Calculated properties

| formula | system | method | remark | result |
|---|---|---|---|---|
| dissociation of adsorbed HCOOH into adsorbed CHOH and O on CH$_{2}$CHCH$_{2}$-precovered Mo(321) (2.7 CH$_{2}$CHCH$_{2}$ per nm²) | 1.11 nm² cell | harmonic transition-state theory on rev-vdW-DF2 | this method missed its lab check on clean surfaces' barriers; any barrier to entering the layer is left out | base-10 logarithm of the reaction probability per incident gas molecule at 300 °C, if not blocked by the layer 0.0 |
| elementary step Ru(acac)2(CO)$_{2}$* → Ru(acac)2(CO)* + CO* on Ru(0001) with 15.7 Zn nm⁻² preadsorbed | 1.59 nm² cell, acac: acetylacetonate | harmonic transition-state theory on RPBE//rev-vdW-DF2 | may be too fast, as any rise to the separated fragments isn't counted | log₁₀ of the surface reaction probability per collision from the gas phase at 300 °C -37.9 |